rev-vdW-DF2 gives CH3NHC* ⟶ CH3NC* + H* at the Si-terminated (011) facet of RhSi (MnP structure type, lattice constants b < a < c) (remark: not checked against measurements) a ΔE_rxn (species adsorbed separately) of -0.08 eV.
optB88-vdW//rev-vdW-DF2 gives N-N bond scission in adsorbed N2 to give 2 N* on Rh(211) (remark: not checked against measurements) a ΔE_rxn (species adsorbed separately) of -0.34 eV.
rev-vdW-DF2 predicts that SiIN(CH3)2* → N(CH3)2* + SiI* on Si-terminated C54-TiSi2(111) (remark: not checked against measurements) has a ΔE_rxn (species adsorbed separately) of 0.11 eV.
rev-vdW-DF2//r2SCAN+rVV10 gives the etch step *WCl + *Cl → WCl2(g) (the W is an adatom, and takes Cl from the terrace) on Cl-covered W(110) (3.5 Cl atoms per nm² on the terrace) (1.13 nm² cell) (remark: not checked against measurements; the open-shell product is less sure) a ΔE to the separated products of 6.99 eV and a reaction energy of the product desorption step of 7.07 eV.
rev-vdW-DF2 predicts that CH2(ads) → CH(ads) + H(ads) on hexagonal MoSi2(10-11) (Si termination) (remark: not checked against measurements) has a ΔE_rxn (species adsorbed separately) of 0.15 eV.
rev-vdW-DF2//r2SCAN+rVV10 gives the reaction [C2H5O]* + Ru(EtCp)2 → EtCp* + [C2H5O]Ru(EtCp) (Ru(EtCp)2 = bis(ethylcyclopentadienyl)ruthenium) at a full inhibitor layer of ethanol (bound by EtOH + OH* → C2H5O* + H2O; 4.5 per nm²), less one molecule per cell, on hydroxylated monoclinic ZrO2 (-111) surface with a bridging OH density of 4.5 nm⁻² (1.33 nm² cell) (remark: not checked against measurements; the separated products may be too high) an overall reaction energy, separated reactants to separated products of 2.95 eV.
rev-vdW-DF2 gives *SiH2Cl2 → *SiHCl2 + *H over Cu(111) (remark: not checked against measurements) a ΔE_rxn (species adsorbed separately) of -0.40 eV.
rev-vdW-DF2 predicts that the reaction Rh(Me-amd)* + H* → Rh* + HMe-amd* on Al/Rh-terminated RhAl(110) (HMe-amd: N,N'-dimethylacetamidine, Me-amd: N,N'-dimethylacetamidinate) (remark: this method puts whole depositions too far uphill) has a ΔE_rxn (species adsorbed separately) of 0.41 eV.
rev-vdW-DF2//r2SCAN+rVV10 gives the reaction O-H* + LaCp3 → O-La(C5H5)2* + CpH (LaCp3 = tris(cyclopentadienyl)lanthanum) on amorphous SiO2 with 4.1 OH/nm² (1.45 nm² cell) (remark: not checked against measurements; one patch of a glass that a learned potential made; the slab has a lower form) a reaction energy with the products still adsorbed, referenced to the separated reactants of -1.45 eV, an overall reaction energy, separated reactants to separated products of -0.87 eV and a byproduct desorption energy, E_des of 0.58 eV.
optB88-vdW//rev-vdW-DF2 predicts that the reaction SiClI2* → SiI2* + Cl* on Si-terminated CoSi2(111) (remark: not checked against measurements) has a ΔE_rxn (species adsorbed separately) of 0.02 eV.
rev-vdW-DF2 predicts that the elementary step RuF* → Ru* + F* on Ru(0001) in the presence of 5.9 preadsorbed I* per nm² (1.02 nm² cell) (remark: this method puts whole depositions too far uphill) has a ΔE_rxn (species adsorbed separately) of 0.00 eV.
r2SCAN+rVV10 gives the reaction As (adatom) + Si (top layer) → As (top layer) + Si (adatom) (an adatom's exchange into the top layer) on clean Si(001)-2×1, strained by −3.0% in its plane (2.22 nm² cell) (remark: not checked against measurements; a bare dimer is flat rather than buckled in some state) a reaction energy (ΔE_rxn) of 0.03 eV.
PBE0-D3(BJ) on r2SCAN+rVV10 geometries gives the reaction Si-CH3 + HCl → Si-Cl + CH4 of one molecule with one Si-CH3 bond in organosilica glass (SiCOH) with equimolar CH3 and Si (model composition Si22C22O33H66) (at one 1.84 Å bond picked as typical, with the attacked Si bonded to 3 O and 1 C, and the leaving C to 3 H and 1 Si at angles of 109°, 112° and 112° to the bond) (remark: the same calculation in r2SCAN+rVV10 missed its lab check on reaction energies; the glass is a bond-switching model) a net reaction energy (zero at infinitely separated molecule and glass, byproduct evolved as free gas, exothermic negative) of -1.04 eV.
RPBE//r2SCAN+rVV10 gives the reaction C4H10N* → C4H9* + HN* at a full inhibitor layer of butylamine (bound by BuNH2 → C4H10N* + ½ H2; 5.9 per nm²) on clean Mo(110) (1.54 nm² cell) (remark: r2SCAN+rVV10 missed its lab check on layers' densities and losses; the products may lie far above their lowest places) a ΔE_rxn to the adsorbed products of 0.12 eV.
ωB97M-V//r2SCAN+rVV10 predicts that the reaction H* + H* → H2(g) (recombinative desorption) at the two atoms of one dimer (Si-H and Si-H) on H-terminated Si(001)-(2×1) under −1.5% in-plane strain (2.29 nm² cell) (remark: not checked against measurements) has an E_rxn to fully separated products of 2.37 eV, an energy of reaction to the adsorbed products (desorption not included) of 2.28 eV and an E_des (product) of 0.09 eV.
rev-vdW-DF2 predicts that the SiH* ⟶ H* + Si* dissociation on the Si-terminated (110) facet of Mo3Si (remark: not checked against measurements) has a ΔE_rxn (species adsorbed separately) of 0.02 eV.